Calculated properties

We ran r2SCAN+rVV10 on a (0001)-oriented surface of 1T-CoTe2 (non-spin-polarized) and found that its work function is 5.11 eV.

When a (111)-oriented surface of CrTiGe (space group Pnma, orthorhombic) is calculated with DFT (r2SCAN), the work function is 3.81 eV.

When a (321)-oriented surface of SnBeNb6 (space group Pm-3, cubic) is calculated with DFT (r2SCAN), the work function is 4.01 eV.

We ran DFT (r2SCAN) on a (210)-oriented surface of FeSi-type MnSi and found that its work function is 4.42 eV.

We ran DFT (r2SCAN) on a (20-1)-oriented surface of Cr5S8 (space group C2/m, monoclinic) and found that its work function is 5.14 eV.

When a (10-12)-oriented surface of Co3MnV2 (space group P-3m1, trigonal) is calculated with r2SCAN+rVV10, the work function is 4.68 eV.

When a (101)-oriented surface of MnHfGe (space group Pnma, orthorhombic) is calculated with DFT (r2SCAN), the work function is 3.75 eV.

When a (01-18)-oriented surface of Rh2La3Sb3 (space group R-3m, rhombohedral) is calculated with DFT (r2SCAN), the work function is 3.69 eV.

We ran DFT (r2SCAN) on a (130)-oriented surface of Bi3Pd5Ba (space group Cmcm, orthorhombic) and found that its work function is 3.91 eV.

We ran DFT (PBEsol) on the (001) surface of Y2CoN2 (space group I4/mmm) and found that its work function is 2.42 eV.

When the (01-12) surface of Ni2Cu (space group P-3m1) is calculated with DFT (r2SCAN), the work function is 4.55 eV.

When a (101)-oriented surface of Pd11Ni3Sb2 (space group Pmmn, orthorhombic) is calculated with DFT (r2SCAN), the work function is 4.75 eV.